TlNi$_{2}$S$_{2}$ [I4/mmm, no. 139], temperature: 300 by Boltzmann equation in PBEsol → mean relative phonon linewidth at room temperature (BTE, PBEsol) 11.09 %